Computed values

At the r2SCAN+rVV10 level, an unsupported (111) nanosheet of 5 cation layers taken from the cubic P-43m polymorph of ZrO<sub>2</sub> (HF uptake: 1 per 45 Å² per face) (remark: not checked against measurements; the film left that phase as it relaxed, and what it became depends on the search) shows an average bond distance in metal layer 1 counting inward from the surface (mean of top and bottom) of 2.131 angstrom, an average bond distance in metal layer 2 counting inward from the surface (mean of top and bottom) of 2.160 angstrom and an average bond distance in metal layer 3 counting inward from the surface (mean of top and bottom) of 2.162 angstrom.